{"formula": "aqueous hydrolysis of the Si-N bond of Si(OSiH3)(NH2)2-NHSiH3 (SiON cluster model) assisted by NH3", "case": "3 additional explicit water molecules, 1 M etchant, associative mechanism", "xc": "LC-ωPBE-D3(BJ)/SMD//B3LYP-D4", "remark": "this method missed its lab check; the change with temperature is unreliable; probably overstates the barrier, as another protonated group would leave first; ωB97M-V's Si-N barriers are far below those from measured etch rates", "decadic logarithm of the Eyring–Polanyi rate per bond in s⁻¹ at 80 °C with etchant at 1 mol dm⁻³": 3.8}
{"formula": "gas-phase oxidative-addition pathway from PtCl2(CO)2 + Cl2 to PtCl4(CO)2", "xc": "PBE0-D3(BJ)//ωB97X-D3(BJ)", "remark": "the same calculation in ωB97M-V missed its lab check on transition metals' reaction enthalpies; the path may end in a higher isomer of the product", "ΔrH(298 K) [kJ/mol]": -13.2}
{"formula": "homogeneous gas reaction in which CoCl2 and SiH2I2 swap ligands to yield CoClI and SiH2ClI", "xc": "transition-state theory with Eckart tunneling on r2SCAN-D4//ωB97X-D3(BJ)", "remark": "not checked against measurements", "log10 k_HPL at 100 °C (k in cm³/molecule/s)": -15.7, "log10 k_HPL at 200 °C (k in cm³/molecule/s)": -15.3, "log10 k_HPL at 300 °C (k in cm³/molecule/s)": -15.1, "log10 k_HPL at 400 °C (k in cm³/molecule/s)": -14.9}
{"formula": "transition state for the gas-phase protolysis reaction SiI(OCH3)3 + HI → SiI2(OCH3)2 + CH3OH", "case": "on the singlet potential energy surface", "xc": "ωB97X-D3(BJ)", "absolute frequency of the imaginary mode [cm⁻¹]": 50, "q_Hirshfeld (first reactant fragment) [e]": 0.14}
{"formula": "beta-Ga2O3", "case": "pair made of sulfur incorporated on the oxygen sublattice and beryllium incorporated on the gallium sublattice, charge state -1, occupying a 4-coordinated Ga site and a 3-coordinated O site, Cs point symmetry", "xc": "RPBE at r2SCAN's lattice", "⟨d(Be–O)⟩ over 3 O neighbors of the defect Be [Å]": 1.632}
{"formula": "amorphous indium gallium zinc oxide with an atomic ratio of In:Ga:Zn = 3:2:1", "case": "In atom (neighbours O at 2.04, 2.11, 2.23, 2.23 and 2.36 Å; H at 1.78 Å; nearest metal Ga at 3.09 Å; 1.78 Å from the defect) at interstitial H (charge -1; as H on metal; nearest metals In at 1.8 Å, In at 2.2 Å, Zn at 2.8 Å, In at 3.2 Å and Ga at 3.4 Å)", "xc": "HSE06 on r2SCAN geometries", "remark": "such values missed their lab check, which had only other elements; a learned potential made the glass; usually not the lowest form at this charge; the sign means little, as η is near 1", "C_Q(¹¹⁵In) [MHz]": -285, "ηQ": 0.98}
{"formula": "a shorted capacitor of wurtzite Al0.67Sc0.33N (0001) between Ti-ended TiN(111) electrodes", "case": "8 cation planes thick, ordered alloy with zigzag chains of the rarer cation, rock-salt TiN strained to fit the film, single domain, with In in place of all the outermost cations at its top interface, polarized away from the top interface", "xc": "RPBE on r2SCAN+rVV10 geometries", "remark": "not checked against measurements; the electrode is strained by up to 5.6%; an interface reacted", "top-interface n-type SBH change from its stoichiometric value [eV]": 1.05}
{"formula": "AlRu", "sg": "Pm-3m", "case": "vacancy-mediated beryllium diffusion, substitutional on the Al site, paired with V_Al", "xc": "r²SCAN", "Bader atomic charge of beryllium in the transition-state configuration [e]": 1.48, "magnetic moment of Be at the transition state [Bohr magnetons]": 0, "saddle-point relaxation volume [Å³]": -2.8, "minimum Be-Ru distance at the transition state [Å]": 2.43, "minimum Be-Al distance at the transition state [Å]": 2.79}
{"formula": "2×2 adatom structure of clean Si(111)", "case": "reaction Si4H10(g) → Si2H5* + Si2H5* (dissociative adsorption; Si2H5 goes to the Si rest atom and Si2H5 to the Si adatom) at an adatom and the nearest rest atom (bare Si and bare Si), cell cross-section 1.54 nm² parallel to the surface", "xc": "rev-vdW-DF2//r2SCAN+rVV10", "remark": "r2SCAN+rVV10 missed its lab check on barriers", "barrier height referenced to the adsorbed state [eV]": 0.34, "apparent activation energy (TS relative to the separated reactants) [eV]": -0.21, "backward reaction barrier [eV]": 2.02, "overall energy barrier (largest rise from any state to a later one) [eV]": 0.34}
{"formula": "CH3CH2I(ads) → CH2CH2I(ads) + H(ads) on Me-amd-precovered (2.5 nm⁻²) Ir(111)", "case": "1.61 nm² cell, Me-amd: N,N'-dimethylacetamidinate", "xc": "r2SCAN+rVV10//rev-vdW-DF2", "remark": "not checked against measurements", "reaction energy E_rxn, non-interacting separate adsorbates [eV]": -0.21}
{"formula": "hydroxylated m-HfO2(-111) (2.3 terminal OH nm⁻², 2.3 bridging OH nm⁻²)", "case": "reaction Co(CO)3(NO) → Co(CO)2(NO)* + CO (neutral ligand's displacement), cell cross-section 1.31 nm² parallel to the surface", "xc": "HSE06-D3(BJ)//r2SCAN+rVV10", "remark": "not checked against measurements; its electronic state is in doubt", "overall reaction energy, from separated reactants to separated products [eV]": 0.06, "reaction energy to the adsorbed product state, referenced to the separated reactants, before desorption [eV]": -0.19, "E_des of the gaseous product [eV]": 0.26}
{"formula": "amorphous SiO2 surface carrying 4.1 × 10¹⁴ OH/cm²", "case": "band of the Si-O stretch of OH bonded to Si (mixed with the motion of the slab's own bonds; the lower in wavenumber of 2 such; 2 modes per cell) at the reacting site before the step O-H* + O-HfBr3* → (O)2HfBr2* + HBr (earlier: HfBr4 binds at O-H and loses Br as HBr), cell covering 1.5 square nanometres", "xc": "rev-vdW-DF2", "remark": "one small patch, and a learned potential made the glass", "d_avg of the bonds involved in the stretching mode [Å]": 1.623}
{"formula": "formation of Ni* and cyclo[C(CHCH3)CHCHCHCH]* from Ni(cyclo[C(CHCH3)CHCHCHCH])* on the NiAl(100) surface terminated by Al atoms", "xc": "harmonic transition-state theory on RPBE//rev-vdW-DF2", "remark": "the saddle is mainly another motion than the bond's breaking", "log10 k_fwd (s⁻¹) at 200 °C": 6.9, "log10 k_fwd (s⁻¹) at 300 °C": 7.9, "log10 k_fwd (s⁻¹) at 400 °C": 8.7, "log10 of the site-normalized backward rate constant in s⁻¹ at unit coverages, 300 °C": 6.2}
{"formula": "C-type (bixbyite) In2O3(111) without adsorbates", "case": "surface O atom (bonded to H and 3 In; 0.1 Å above the adsorbate-free surface's top heavy atom) beside reacted H2O2 (split into HO2 (on In) and H (on O)), 0.56 nm⁻² coverage", "xc": "HSE06 ΔSCF on r2SCAN+rVV10 geometries", "remark": "other products may be lower", "EB(O 1s) (adsorbate-free surface E_vac = 0, calibrated to one experimental line) [eV]": 537.10, "binding energy offset of the oxygen 1s photoemission peak from the substrate's own peak [eV]": 2.20}
{"formula": "F-43m ZnSe with [P_Se] = 1.4×10²¹ cm⁻³ (6.25% of Se sites)", "case": "neutral dopants arranged periodically, fixed undoped r2SCAN cell, without spin-orbit interaction", "xc": "TASK on r2SCAN geometries", "remark": "not checked against measurements", "M_rms·V_cell for dopant scattering of holes (q = 0.78 Å⁻¹, states 0.21 eV from Ev) [eV Å³]": 110}
{"formula": "zinc-blende InP", "sg": "F-43m", "case": "antimony incorporated on the indium sublattice, total spin moment of 0 μB in the +2 charge state and 1 μB in the +1 charge state", "xc": "r²SCAN", "remark": "such barriers missed their lab check, and real ones can be far lower", "Marcus barrier for electron capture in charge state +2 [eV]": 0.05, "classical hole-capture energy barrier from the crossing of the configuration-coordinate curves, initial charge +1 [eV]": 0.10, "Marcus activation energy for hole capture by the defect in charge state +1 [eV]": 0.09}
{"formula": "amorphous In-Ga-Zn oxide (In:Ga:Zn = 1:3:6)", "case": "Ga atom (bonded to 4 O; 2.78 Å from the defect) at an O vacancy (charge +2; the missing O was bonded to 1 Ga and 2 Zn; nearest metals Zn at 1.8 Å, Ga at 2.4 Å, Zn at 2.5 Å, Zn at 2.7 Å and Ga at 2.8 Å)", "xc": "r²SCAN", "remark": "such values missed their lab check; a learned potential made the glass; includes a lasting rearrangement of the glass", "gallium-71 quadrupolar coupling C_Q [MHz]": 11.8, "ηQ": 0.24}
{"formula": "the transition state of the gas-phase protolysis TiHCpCl2 + H2 → TiH2CpCl + HCl", "case": "singlet path", "xc": "ωB97X-D3(BJ)", "absolute frequency of the imaginary mode [cm⁻¹]": 79, "q_Hirshfeld (first reactant fragment) [e]": 0.03}
{"formula": "ferroelectric o-phase (Pca21) Hf0.5Zr0.5O2 (111) layer between two grounded Ru (0001) contacts", "case": "6 cation planes thick, ordered alloy, hcp Ru strained to fit the film, abrupt single-domain model, polarization counted from cubic fluorite, with Sn in place of all the outermost cations at its top interface, polarized toward the top interface, planes counted from the interface that the polarization points away from", "xc": "r2SCAN+rVV10", "remark": "not checked against measurements", "layer-resolved out-of-plane cation–anion polar shift (cation layer 1) [Å]": 0.16, "layer-resolved out-of-plane cation–anion polar shift (cation layer 2) [Å]": 0.19, "layer-resolved out-of-plane cation–anion polar shift (cation layer 3) [Å]": 0.18, "layer-resolved out-of-plane cation–anion polar shift (cation layer 4) [Å]": 0.18, "layer-resolved out-of-plane cation–anion polar shift (cation layer 5) [Å]": 0.19, "layer-resolved out-of-plane cation–anion polar shift (cation layer 6) [Å]": 0.08}
{"formula": "cubic BP", "case": "rhenium incorporated on the boron sublattice", "xc": "r2SCAN with HSE06 band edges", "remark": "spin-orbit coupling matters here, and is left out; less sure for a partly filled d or f shell", "(+/0) charge transition level above the VBM [eV]": 0.14, "(+/0) charge transition level below the CBM [eV]": 1.82}
{"formula": "t-phase HfO2 (P42/nmc) with 6.25% Y (cation-site basis) and 1.56% compensating O vacancies (O-site basis)", "case": "film constrained in plane to the (001) net of the polar phase, biaxially strained by +3%, own lowest-energy orientation, alloy modeled by one Hf30Y2O63 SQS", "xc": "HSE06 on r2SCAN+rVV10 geometries", "remark": "the same calculation in r2SCAN+rVV10 missed its lab check; the tetragonal cell is distorted, and is tetragonal only on average", "ΔE relative to the polar Pca2_1 film [meV per formula unit]": -14.3}
{"formula": "La_Si near the Si4O5N2/Si(001) interface", "case": "site with 1 N and 3 O neighbors in amorphous Si4O5N2, 1.5 Å away from interface 2", "xc": "HSE06", "remark": "one site in one model", "net spin polarization N↑ − N↓ in charge state -1 [Bohr magnetons]": 0.00, "d_min of the La atom (bond to O, q = -1) [Å]": 2.173, "IAO atomic charge of La for the defect in charge state -1 [e]": 1.24}
{"formula": "pristine Mo(110)", "case": "band of the umbrella of CH3 bonded to C (mixed with the antisymmetric deformation of CH3 bonded to C; the lower in wavenumber of 2 such; one mode per cell) at the reacting site before the step Et* + H* → C2H6 (earlier: C2H6 dissociates at a bond to H), cell covering 1.1 square nanometres", "xc": "rev-vdW-DF2", "remark": "not checked against measurements", "infrared intensity per cell for polarization perpendicular to the surface [km/mol]": 3.3}
{"formula": "(100) HfF4 surface", "case": "reaction Hf(dmae)2* + F* + Hdmae(g) → Hf(dmae)3* + HF(g) (dmae = 2-dimethylaminoethoxide) at a top Hf atom (originally bonded to 6 F), simulation cell with a 1.52 nm² cross-section parallel to the surface", "xc": "r2SCAN+rVV10", "remark": "not checked against measurements; a state may be metastable", "ΔE of ligand uptake [eV]": 0.07}
{"formula": "surface-hydroxylated m-ZrO2(-111) (4.5 OH_br/nm²)", "case": "intact adsorbed TaCl5, 0.75 nm⁻² coverage", "xc": "r2SCAN on r2SCAN+rVV10 geometries", "remark": "a bond of the surface opens", "adsorption-induced vacuum level shift ΔE_vac (relative to the surface without adsorbate) [eV]": 1.20}
{"formula": "diamond-cubic Ge", "sg": "Fd-3m", "case": "molybdenum substitutional, at the measured lattice, charge 0, spin 1, about Td symmetry, nucleus: Mo with 4 Ge at 2.48 to 2.49 Å, part of the defect and with the most spin", "xc": "r2SCAN on HSE06 geometries", "remark": "transition-metal guests' couplings missed their lab check; the orbital term is left out, and may be large", "⁹⁵Mo Fermi contact coupling [MHz]": 23.2, "anisotropic ⁹⁵Mo hyperfine constant b (A∥ = a + 2b) [MHz]": 0.00}
{"formula": "amorphous In-Ga-Zn oxide (In:Ga:Zn = 1:4:1)", "case": "O atom (bonded to 3 Ga and 1 Zn; to 2 Ga and 1 Zn without the defect; 3.65 Å from the defect) at an O vacancy holding two H (charge +2; as one H on metal and a hydroxyl; the missing O was bonded to 3 Ga; nearest metals Ga at 1.5 Å, Zn at 2.9 Å, Ga at 3.0 Å, Ga at 3.0 Å and Ga at 3.0 Å)", "xc": "HSE06 on r2SCAN geometries", "remark": "such values missed their lab check; a learned potential made the glass; includes a lasting rearrangement of the glass", "¹⁷O quadrupole coupling constant (C_Q) [MHz]": 4.08}
{"formula": "hydrogen interstitial defect in a-In-W-O, In/W = 14/1", "case": "q = +1, H attached to an O that binds In at 2.21 Å, 2.29 Å and 2.31 Å, with the second-nearest O 1.62 Å from H", "xc": "r²SCAN", "remark": "a learned potential made the glass; this method's wavenumbers just missed their lab check", "harmonic O–H stretch wavenumber [cm⁻¹]": 2825, "d(O–H) [Å]": 1.011, "H Bader charge [e]": 0.62}
{"formula": "h-BN", "sg": "P63/mmc", "case": "Al on B's site next to O on N's site, at the measured lattice, charge 0, spin 1/2, about Cs symmetry, nucleus: B with 3 N at 1.47 to 1.51 Å, with the most spin", "xc": "HSE06", "remark": "in a test radical the isotropic part was over 25% off the all-electron value", "smallest-magnitude principal value of the ¹¹B hyperfine tensor [MHz]": 6.75, "intermediate-magnitude principal value of the ¹¹B hyperfine tensor [MHz]": 7.05, "largest-magnitude principal value of the ¹¹B hyperfine tensor [MHz]": 60.1, "core-polarization contribution to the ¹¹B isotropic hyperfine coupling constant [MHz]": -21.0}
{"formula": "cubic SrTiO3 (Pm-3m) containing 1.0×10²¹ cm⁻³ substitutional F on O sites (2.08% site fraction)", "case": "neutral dopants arranged periodically, fixed undoped r2SCAN cell, without spin-orbit interaction", "xc": "LAK on r2SCAN geometries", "remark": "not checked against measurements; forms that distort the whole host were lower", "rms electron–defect scattering matrix element of the dopant multiplied by supercell volume Ω, for q = 0.80 Å⁻¹ at 0.09 eV from the conduction band edge [eV Å³]": 3}
{"formula": "amorphous InGaZnO4 with a low mass density of 5.53 g cm⁻³", "case": "O atom (neighbours Ga at 1.87 Å (which has 4 O), In at 2.02 Å (5 O), In at 2.14 Å (5 O)), no defects, quench no. 5, restructured to lower energy, spectral broadening 1 eV, energy calibration based on the experimental peak position of ZnO", "xc": "r2SCAN with a full core hole", "remark": "such values missed their lab check; a learned potential made the glass", "onset energy of the oxygen K-edge NEXAFS spectrum at the 0.25 Mb level [eV]": 531.62, "O K-edge XAS centroid (528–548 eV) [eV]": 538.50, "O K-edge XANES peak energy (peak 1 of 4) [eV]": 533.2, "O K-edge absorption peak energy (2nd of 4 peaks) [eV]": 535.0, "O K-edge absorption peak energy (3rd of 4 peaks) [eV]": 537.5, "O K-edge XANES peak energy (peak 4 of 4) [eV]": 544.7}
{"formula": "gas-phase dissociative ionization e⁻ + Te(NEt2)(OH) → Te(OH) + NEt2⁺ (rearranged) + 2 e⁻", "xc": "PBE0-D3(BJ)//ωB97X-D3(BJ)", "remark": "not checked against measurements", "0 K thermochemical threshold energy [eV]": 7.06}